Computed values

1. loss of one H atom from adsorbed CH2C(O)CHC(CH2)O to the Ir(100) surface, leaving CH2C(O)CHC(CH)O* and H*: optB88-vdW//rev-vdW-DF2 (remark: the same calculation in rev-vdW-DF2 missed its lab check) activation energy from the adsorbed reactant 0.70 eV
2. OH-terminated α-cristobalite SiO2(101) with 4.9 OH nm⁻² as single silanols, reaction Zn-O-H* + GaMe3 → Zn-O-GaMe2* + CH4 (next cycle's ligand exchange; following O-H* + ZnMe2 → O-ZnMe* + CH4 and then O-ZnMe* + H2O → O-Zn(OH)* + CH4; the grafted Zn is bonded to one O and one OH of the surface), cell area 1.63 nm²: transition-state theory on HSE06-D3(BJ)//r2SCAN+rVV10 with a ωB97M-V cluster correction (remark: r2SCAN+rVV10 missed its lab check on barriers; a higher saddle may lie on the way; a lower path may exist) log10 of the rate constant (s⁻¹) for reaction from the adsorbed state at 400 °C 3.0
3. interstitial O near the interface of SiO2 on the polar faces of 4H-SiC, 0.4 Å into the amorphous SiO2 from interface 2, the C face, (000-1), of 4H-SiC against SiO2, bonded to 1 C + 1 Si at charge +1, bonded to 3 Si at charge -2, Fermi level at the VBM of 4H-SiC, against O2 molecules: r²SCAN (remark: one site in one model; not checked against measurements) formation energy, charge state +1 0.07 eV, formation energy, charge state 0 -1.26 eV, formation energy, charge state -1 1.86 eV, formation energy, charge state -2 4.24 eV
4. rock-salt MgO, Au(i), most stable configuration on the diffusion path: r²SCAN (remark: a rival form or path lies close; not checked against measurements) trace of the relaxation volume tensor for q = -1, E_F at the VBM 45.4 Å^3, relaxation volume for q = -1, E_F at the CBM 35.6 Å^3